DFT-r2SCAN gives the point defect Li_{Zn} in Al3ZnSc2 (No. 25) (25% Li) a DOS near EF (about ±0.4 eV) of 0.504 states/eV per atom. AM05 gives InPt8 (No. 139) a DOS near EF (about ±0.4 eV) of 1.005 states/eV per atom. DFT (LDA) predicts that TiLaO3 (No. 167) has a DOS near EF (about ±0.4 eV) of 0.446 states/eV per atom. DFT-r2SCAN gives RhNb (No. 123) a DOS near EF (about ±0.4 eV) of 0.812 states/eV per atom. DFT-r2SCAN gives the point defect Ti_{Ir}^× in GaZn2Ir4Ti (No. 123) (32-atom cell) a DOS near EF (about ±0.4 eV) of 0.274 states/eV per atom. r²SCAN+SOC gives the point defect Vac_{Sn}^× (next to 4 Si) in Sn2Si9C (No. 156) (36-atom cell) a DOS near EF (about ±0.4 eV) of 0.153 states/eV per atom. HSE12s predicts that L12 TiIr3 (Pm-3m) has a DOS near EF (about ±0.4 eV) of 0.495 states/eV per atom. SG4 predicts that a neutral Ba interstitial in BaPd2Cu3 (P6/mmm) (36-atom cell) has a DOS near EF (about ±0.4 eV) of 0.345 states/eV per atom. DFT-HSE06 predicts that a neutral C vacancy in Ca2Ni2GaC (Immm) (24-atom cell) has a DOS near EF (about ±0.4 eV) of 0.354 states/eV per atom. DFT-r2SCAN predicts that the point defect Zn_{Pd} in AuPdTi6 (No. 200) (1 in 4) has a DOS near EF (about ±0.4 eV) of 1.097 states/eV per atom. TASK predicts that the point defect Cu_{Zn} in Zn2Au3Ti (No. 123) (1 in 8) has a DOS near EF (about ±0.4 eV) of 0.387 states/eV per atom, a spin polarization near the Fermi level of 17.66 %, a total magnetization of the cell of 5.428 μB and a largest atomic spin magnetic moment of 1.065 μB. DFT-r2SCAN predicts that the point defect Ni_{Fe} in AlCo2FeC (No. 10) (1 in 6) has a DOS near EF (about ±0.4 eV) of 0.516 states/eV per atom, a spin polarization near the Fermi level of -28.97 %, a total magnetization of the cell of 22.22 μB and a largest atomic spin magnetic moment of 2.215 μB. rev-vdW-DF2 predicts that the point defect Mg_{i}^× in Al16Rh7Ti6 (No. 225) (29-atom cell) has a DOS near EF (about ±0.4 eV) of 0.521 states/eV per atom. DFT-HSE06 predicts that the point defect Hf_{Ti} in Mo5Nb2Ti (No. 139) (1 in 4) has a DOS near EF (about ±0.4 eV) of 0.644 states/eV per atom. DFT-r2SCAN predicts that the point defect Zn_{Fe} in δ-Al3FeSi2 (No. 60) (12.5% Zn) has a DOS near EF (about ±0.4 eV) of 0.243 states/eV per atom. DFT-r2SCAN gives the point defect Vac_{Pd}^× in Ni2PdPt (No. 8) (36-atom cell) a DOS near EF (about ±0.4 eV) of 0.919 states/eV per atom, a spin polarization near the Fermi level of -62.79 %, a total magnetization of the cell of 20.97 μB and a largest atomic spin magnetic moment of 1.040 μB. DFT (LDA) predicts that the point defect Sn_{In}^× (site 3 of 4) in BiSn2In9 (No. 123) (24-atom cell) has a DOS near EF (about ±0.4 eV) of 0.507 states/eV per atom. DFT-r2SCAN predicts that Pt2AuCu5 (I4/mmm) has a DOS near EF (about ±0.4 eV) of 0.391 states/eV per atom. BEEF-vdW gives the point defect La_{Ba} in In3Pd4MgBa2 (No. 21) (1 in 6) a DOS near EF (about ±0.4 eV) of 0.578 states/eV per atom. AM05 predicts that fluorite-type Al2Au has a DOS near EF (about ±0.4 eV) of 0.299 states/eV per atom. r²SCAN+rVV10 predicts that the point defect Vac_{Mg}^× in Pd6ScMg (No. 123) (32-atom cell) has a DOS near EF (about ±0.4 eV) of 0.812 states/eV per atom. DFT (LDA) predicts that the point defect Al_{Ge} in Ba5Ge2Bi (No. 69) (1 in 8) has a DOS near EF (about ±0.4 eV) of 0.557 states/eV per atom. DFT-r2SCAN predicts that the point defect Li_{W} (12-fold site) in W (No. 223) (1 in 32) has a DOS near EF (about ±0.4 eV) of 0.422 states/eV per atom. AM05 gives rock-salt ScS (Fm-3m) a DOS near EF (about ±0.4 eV) of 0.558 states/eV per atom. DFT-HSE06 predicts that La6SnBi (P4/mmm) has a DOS near EF (about ±0.4 eV) of 1.036 states/eV per atom. N12 predicts that the point defect Vac_{Ni}^× in NiCoLa2N (No. 123) (30-atom cell) has a DOS near EF (about ±0.4 eV) of 0.723 states/eV per atom. HSE06+D3(BJ) predicts that the point defect Bi_{Se} (site 5 of 5) in ordered PtS0.6SeTe0.4 (No. 156) (20% Bi) has a DOS near EF (about ±0.4 eV) of 0.178 states/eV per atom. DFT-HSE06 predicts that a neutral Hf vacancy (site 1 of 3) in Hf3Nb3TiC7 (Cm) (42-atom cell) has a DOS near EF (about ±0.4 eV) of 0.219 states/eV per atom. rev-vdW-DF2 predicts that the point defect Mg_{La}^× in La3MgO (No. 221) (40-atom cell) has a DOS near EF (about ±0.4 eV) of 0.808 states/eV per atom. HISS predicts that ZrTiFe2 (P4/mmm) (remark: doubtful: the average over energy may be far from the value at the Fermi level itself, and can even change the other way) has a DOS near EF (about ±0.4 eV) of 0.140 states/eV per atom. DFT-PBEsol predicts that the point defect Sr_{La} in Al4NiLa2Ge2 (No. 139) (1 in 8) (remark: doubtful: it relaxed to a cell whose proportions differ from the given one's by over 8%) has a DOS near EF (about ±0.4 eV) of 0.445 states/eV per atom. DFT-PBEsol predicts that AlAu (No. 62) has a DOS near EF (about ±0.4 eV) of 0.239 states/eV per atom.